First-principles data

GGA-PBEsol run on GeSiO4 [P21212, #18] (remark: doubtful: it includes the strain energy of another functional's geometry) finished: ΔHf = -2.21 eV atom⁻¹
PET-OMat-S (machine-learned potential) run on In4Ni [Ccce, #68] finished: ΔHf = -0.05 eV atom⁻¹
GGA-PBE run on Ti3Be [Immm] finished: ΔHf = 0.02 eV atom⁻¹
PW91 run on MgY2Ge2 [P4/mbm] (remark: doubtful: it includes the strain energy of another functional's geometry) finished: ΔHf = -0.80 eV atom⁻¹
PBEsol+D3(BJ) run on Ga6As2PSb3 [P31m] (remark: doubtful: it includes the strain energy of another functional's geometry) finished: ΔHf = -0.10 eV atom⁻¹
TPSS run on SnHfS4 [P-421m, #113] (remark: doubtful: it includes the strain energy of another functional's geometry) finished: ΔHf = -0.84 eV atom⁻¹
GGA-PBE run on Co2CSe [Pmn21] finished: ΔHf = 0.18 eV atom⁻¹
GGA-PBE run on costibite CoSbS [Pmn21] finished: ΔHf = -0.34 eV atom⁻¹
GGA-PBEsol run on CsRbScTlCl6 [F-43m] finished: ΔHf = -1.92 eV atom⁻¹
DFT-LDA run on monoclinic gallia (remark: doubtful: it includes the strain energy of another functional's geometry) finished: ΔHf = -2.14 eV atom⁻¹ [observed: formation enthalpy = -1080 kJ/mol (298 K)]
GGA-PBE run on NaLi3V4O12 [C2] finished: ΔHf = -2.35 eV atom⁻¹
DFT-LDA run on ε-cobalt monosilicide (remark: doubtful: it includes the strain energy of another functional's geometry) finished: ΔHf = -0.65 eV atom⁻¹ [observed: formation enthalpy = -24 kcal/mol (FeSi type)]
PET-MAD-S 1.6+D3(BJ) (machine-learned potential) run on chalcopyrite copper gallium selenide [I-42d, #122] finished: ΔHf = -0.56 eV atom⁻¹ [observed: formation enthalpy = -316.6 kJ/mol]
PET-OMat-S+D3(BJ) (machine-learned potential) run on GaIn2N3 [P3m1, #156] finished: ΔHf = -0.17 eV atom⁻¹
LAK run on NbTa2Sb [Ama2, #40] finished: ΔHf = -0.20 eV atom⁻¹
r2SCAN+D3(BJ)-ATM run on GaInSb2 [Pmn21, #31] finished: ΔHf = -0.20 eV atom⁻¹
GGA-PBEsol run on Pd2TeSeS2 [Pc] finished: ΔHf = -0.28 eV atom⁻¹
GGA-PBE run on Ca2Pt3O8 [R-3m] (remark: doubtful: it includes the strain energy of another functional's geometry) finished: ΔHf = -1.35 eV atom⁻¹
PET-OMAD-S (machine-learned potential) run on WTaS4 [Cm, #8] (remark: doubtful: it includes the strain energy of another functional's geometry) finished: ΔHf = -1.02 eV atom⁻¹
r²SCAN run on wurtzite AlN [P63mc] (remark: doubtful: it includes the strain energy of another functional's geometry) finished: ΔHf = -1.69 eV atom⁻¹ [observed: formation enthalpy = -318.6 kJ/mol (hexagonal)]
SevenNet-0 (machine-learned potential) run on AlTi4Si3 [Pm, #6] finished: ΔHf = -0.70 eV atom⁻¹
MACE-MPA-0 (machine-learned potential) run on Sn3Zn2O8 [P63mc, #186] finished: ΔHf = -1.68 eV atom⁻¹
GGA-PBEsol run on MnP-type iridium monosilicide [Pnma, #62] finished: ΔHf = -0.73 eV atom⁻¹ [observed: formation enthalpy = -128 kJ/mol, or -0.661 eV/atom (298 K)]
PBE+D3(BJ) run on CuAgI2 [P21/m, #11], free-standing 2D crystal, 1-layer slab finished: ΔHf = -0.23 eV atom⁻¹